Computed values

bare GaN(10-10), one impact of a neutral 15 eV Ar atom, incident along the normal, aimed at a point 0.1 Å from the middle of the widest gap between the top atoms, on a line that passes 1.64 Å from N at the top and 1.73 Å from Ga 0.3 Å below the top, slab at 0 K | r²SCAN molecular dynamics (remark: one trajectory, not a mean) | max. Ar depth relative to the highest host atom (positive below, negative above): -0.11 angstrom | closest approach d_min of the incident particle to any Ga atom: 1.80 angstrom | closest approach d_min of the incident particle to any N atom: 2.05 angstrom | maximum Ga recoil energy in the slab: 1.87 eV | maximum N recoil energy in the slab: 0.75 eV